First-principles data

crystal  case  method  remark  result
bare InAs(111)B surface in its (2×2) phase  reaction PH3(g) → PH2* + H* (dissociative adsorption) at two atoms of one trimer (bare As and bare As), surface supercell of 1.92 nm²  r2SCAN+rVV10  this method missed its lab check on barriers  forward reaction barrier from the adsorbed state 2.23 eV; saddle-point energy relative to the separated reactants 1.90 eV; overall reaction barrier, maximum energy rise from any state to a subsequent state 2.23 eV
α-quartz SiO2(10-10) surface with 7.6 vicinal Si-OH groups per nm²  etch step (*O)3SiF + H2O(g) → (*O)2SiF(OH) + *OH (H2O breaking the Si-O back bond), in-plane cell area of 1.31 nm²  r2SCAN+rVV10  this method missed its lab check on barriers  ΔE‡ relative to the adsorbed reactants 1.60 eV; relative TS energy (separated reactants = 0) 0.75 eV; backward barrier 1.09 eV
Ge(111) with one Br on each top Ge atom  etch step (*Ge)3GeBr + HCl(g) → (*Ge)2GeBrCl + *GeH (HCl breaking the Ge-Ge back bond), cell area 1.25 nm²  RPBE//r2SCAN+rVV10  r2SCAN+rVV10 missed its lab check on barriers  intrinsic barrier from the adsorbed state 3.90 eV; transition-state energy vs. reactants at infinite separation 3.94 eV; barrier height for the reverse reaction 1.35 eV; overall activation energy, taken as the largest climb from any state to a later one 3.94 eV
Si(100)-(2×1):Cl with one Cl on each dimer atom  etch step (*Ge)(*Si)(*SiCl)SiCl + Cl(g) → (*Si)(*SiCl)SiCl2 + *Ge• (Cl• breaking the Si-Ge back bond, from the Si side; Ge in place of one of the site's Si neighbours), cell area 1.18 nm²  r2SCAN+rVV10  this method missed its lab check on barriers; its electronic state is in doubt; other bonds change too; semilocal DFT tends to lower or remove radicals' barriers; the etchant has already bound at the start; the path was followed in a higher electronic state; the saddle may be that of another motion  Ea (relative to an intermediate) 0.40 eV; overall activation energy, taken as the largest climb from any state to a later one 0.40 eV
H-terminated Si(110) except at the reaction site  reaction F* + H* → HF(g) (recombinative desorption) at two top atoms that face each other across a trough (Si-F and Ge-H), surface supercell of 1.25 nm²  HSE06-D3(BJ)//r2SCAN+rVV10 with a ωB97M-V cluster correction  r2SCAN+rVV10 missed its lab check on barriers; the saddle may be that of another motion  barrier height 2.89 eV; barrier for the back reaction of the adsorbed products 0.01 eV
hydroxyl-covered α-Al2O3(0001) surface bearing 15.3 bridging OH groups nm⁻²  reaction O-AlH2(NEtMe2)* + H2O → O-AlH(OH)(NEtMe2)* + H2 (co-reactant's ligand exchange; following O-H* + AlH3(NEtMe2) → O-AlH2(NEtMe2)* + H2; the grafted Al is bonded to one O and one OH of the surface), surface supercell of 1.37 nm²  HSE06-D3(BJ)//r2SCAN+rVV10  r2SCAN+rVV10 missed its lab check on barriers; other bonds change too  forward reaction barrier from the adsorbed state 0.65 eV; saddle-point energy relative to the separated reactants 0.00 eV; barrier for the back reaction of the adsorbed products 1.24 eV
bixbyite In2O3(111) ALD starting surface with 3.4 bridging hydroxyls (OH) per nm²  reaction O-H* + Zr(NMe2)4 → O-Zr(NMe2)3* + HNMe2 (first ligand exchange), surface supercell of 1.78 nm²  r2SCAN+rVV10  this method missed its lab check on barriers; a barrierless path may exist  forward reaction barrier from the adsorbed state 0.06 eV; saddle-point energy relative to the separated reactants -2.22 eV; barrier for the back reaction of the adsorbed products 0.50 eV; maximum uphill energy along the full pathway through desorption, from any state to any later one 0.77 eV
hydroxylated monoclinic HfO2(-111) surface bearing 2.3 terminal OH and 2.3 bridging OH per nm²  reaction O-H* + NbF5 → O-NbF4* + HF (first ligand exchange), simulation cell of area 1.31 nm²  rev-vdW-DF2//r2SCAN+rVV10  r2SCAN+rVV10 missed its lab check on barriers; other bonds change too  barrier height ΔE‡ referenced to the adsorbed reactant state 0.97 eV; maximum rise in energy from any state to a later one on the full reaction and desorption profile 1.14 eV
InN(0001) surface with spectator H adatoms away from the reaction site  reaction Ga(CH3)3(g) + NH2* → NH(Ga(CH3)2)* + CH4(g) (exchange with a surface group; the two bonds swap partners) at a surface In atom, H on 3 of every 4 surface atoms, including a neighbouring In, 1.30 nm² slab cell  r2SCAN+rVV10  not checked against measurements; other bonds change too; the surface rearranged as it relaxed  activation barrier from the start of the path 2.03 eV; saddle-point energy relative to the separated reactants 0.43 eV; barrier for the back reaction of the adsorbed products 1.33 eV
NH2/H-terminated GaN(10-10) (one NH2 per surface Ga, one H per surface N)  reaction N-GaMe2* + N2H4 → N-GaMe(NHNH2)* + CH4 (co-reactant's ligand exchange; following N-H* + GaMe3 → N-GaMe2* + CH4; the grafted Ga is bonded to one N and one NH2 of the surface), simulation cell of area 0.99 nm²  r2SCAN+rVV10  this method missed its lab check on barriers  barrier height ΔE‡ referenced to the adsorbed reactant state 1.96 eV; relative energy of the TS (separated reactants = 0) 1.29 eV; transition-state energy relative to the adsorbed products 2.31 eV; maximum rise in energy from any state to a later one on the full reaction and desorption profile 1.96 eV
β-phase Si3N4(0001) with surface group densities of 6.0 nm⁻² (NH2) and 6.0 nm⁻² (NH)  reaction N-H* + VCl4 → N-VCl3* + HCl (first ligand exchange), surface supercell of 1.50 nm²  HSE06-D3(BJ)//r2SCAN+rVV10 with a CCSD(T) cluster correction  r2SCAN+rVV10 missed its lab check on barriers; a lower path may exist  forward reaction barrier from the adsorbed state 1.10 eV; maximum uphill energy along the full pathway through desorption, from any state to any later one 1.10 eV
H-terminated Ge(111) except at the reaction site  reaction F* + H* → HF(g) (recombinative desorption) at two neighbouring top atoms (Ge-F and Sn-H), surface supercell of 1.25 nm²  HSE06-D3(BJ)//r2SCAN+rVV10  r2SCAN+rVV10 missed its lab check on barriers  barrier height 1.68 eV; barrier for the back reaction of the adsorbed products 0.50 eV; maximum uphill energy along the full pathway through desorption, from any state to any later one 1.68 eV
CdF2(111)  ligand transfer F* + AlCl(CH3)2 → Cl* + AlF(CH3)2, which hands Cl to a top Cd atom (originally bonded to 7 F), 1.50 nm² cell  r2SCAN+rVV10  this method missed its lab check on barriers; no saddle was found  intrinsic barrier from the adsorbed state 1.07 eV